formula; space group; system; functional; remark; result
Ca3Fe2O5F2; I4/mmm; -; DFT (PBEsol); doubtful; formation energy -2.51 eV/atom
HfNF; R-3m; -; SevenNet-0 (machine-learned potential); -; bulk modulus B 187 GPa
UCu2P2O10; C2/m; +1% biaxial strain in the (010) plane; DFT (PBEsol); -; "longest O–neighbour distance in the first coordination sphere 1.812 Å; out-of-plane strain normal to (010) -0.706 %"
In6Te2Se3S; P3m1; -; HSE06+D3(BJ); -; computed band gap 0.94 eV
Sc5Co4Pd; P4/mmm; -; r2SCAN meta-GGA; -; volume 15.5 Å³/atom
Tl2CrFCl3; Immm; -; DFT (PBEsol); doubtful: it relaxed to a cell whose proportions differ from the given one's by over 8%; "density of states within about 0.2 eV of the Fermi energy 0.226 states/eV per atom; spin polarization around the Fermi energy 91.45 %; maximum atom-resolved spin moment 3.212 μB"
Y2Ni3TlGe4; P-4m2; -; AM05; -; density of states within about 0.2 eV of the Fermi energy 0.355 states/eV per atom
TaCuAgAl; F-43m; -; MACE-MPA-0 (machine-learned potential); without LO-TO splitting; highest optical phonon frequency at Γ 253 cm⁻¹
FeB-type zirconium monogermanide; -; 4 GPa; OFR2; -; volume 18.0 Å³/atom
Ti5Pb3; Cmmm; -; optB88-vdW; -; computed band gap 0.00 eV
Pb3HgZnS5; R3m; -; mBEEF; -; harmonic average of the effective mass of holes over crystal directions 0.379 m_e
87R-silicon carbide; R3m; uniaxial strain ∥ [1-100]: +0.75%; MACE-MPA-0 (machine-learned potential); -; "strain energy 0.752 meV per atom; stress along the uniaxial loading direction (positive for tension) 3.054 GPa"
CdZnSeTe; Pmm2; -; PBEsol+D3(BJ)+U; -; computed band gap 0.76 eV
Mn2Al5Ga; Pbam; -; r2SCAN meta-GGA; not the ground state; computed band gap 0.00 eV
HgGaSSe; P63mc; -; r2SCAN+D4; -; density of states within about 0.2 eV of the Fermi energy 0.382 states/eV per atom
YWN3; C2/c; 2.5 GPa; HSE06 hybrid DFT; -; computed direct gap Eg,dir 3.655 eV